Calculated properties

Q: What does DFT (LDA) give for a (110)-oriented surface of CoMgRuSi (space group F4̄3m, No. 216) (12.3 Å thick)?
A: The calculated E_gap is 0.00 eV.

Task: estimate the hybrid DFT (HSE06) result for a (100)-oriented surface of Al₂GeSnSr₃ (space group Imm2, No. 44) (6.5 Å thick).
Answer: calculated E_gap 0.00 eV

Q: What does hybrid DFT (HSE06) give for the (010) surface of La6PAs5 (space group C2/m) (19.4 Å film)?
A: The calculated E_gap is 0.00 eV.

Q: What does HSE06+D3 give for Hf₂S₄Te₂Zr (space group C2/m, No. 12)?
A: The calculated E_gap is 0.48 eV.

Task: estimate the MGGAC result for CsRbTe₃ (space group Cmc2₁, No. 36).
Answer: calculated E_gap 1.36 eV

Task: estimate the DFT-PBEsol result for a (110)-oriented surface of BrF₃PdRb₂ (space group Amm2, No. 38) (5.4 Å thick) (remark: doubtful: the cells may differ in a second way, such as a distortion that only some of them made, so their differences needn't come from the stated change).
Answer: calculated E_gap 1.40 eV

Task: estimate the DFT-PBEsol result for NiV (space group P4/nmm, No. 129).
Answer: calculated E_gap 0.00 eV

Q: What does r²SCAN+SOC give for the (100) surface of YScGa (space group Pnma) (7.6 Å film) (remark: doubtful: the gap is so narrow that the bands may be crossed or inverted)?
A: The calculated E_gap is 0.04 eV.